DFT results

Ta2InSe2S2 (Imm2), (100) surface, 8.5 Å film
functional: DFT-LDA
density of electronic states g(E) within roughly 0.2 eV on either side of the Fermi level: 0.363 states/eV per atom